wurtzite ZnO [P6$_{3}$mc], Cu–vacancy complex (Cu$_{\mathrm{Zn}}$–V$_{\mathrm{Zn}}$), charge -1, spin 1, about Cs symmetry, nucleus: Cu with 4 O at 1.82 to 1.93 Å, part of the defect and with the most spin by HSE06 (remark: transition-metal guests' couplings missed their lab check; the orbital term is left out, and may be large) -> ⁶³Cu anisotropic hyperfine constant b (A∥ = a + 2b) -34.7 MHz
rutile TiO$_{2}$ [P4$_{2}$/mnm], Cu at the Ti position, charge 0, spin 3/2, about C1 symmetry, nucleus: Cu with 6 O at 1.96 to 1.99 Å, part of the defect and with the most spin by r2SCAN on HSE06 geometries (remark: transition-metal guests' couplings missed their lab check; a lower, rearranged state exists; the orbital term is left out, and may be large) -> ⁶³Cu anisotropic hyperfine constant b (A∥ = a + 2b) -7.81 MHz